According to HSE06, tin replacing germanium (site 2 of 3) in ordered Si0.5Ge0.5 (C2) (substitution level 1/15) (remark: doubtful: it includes the strain energy of another functional's geometry) has a substitutional energy of 0.35 eV.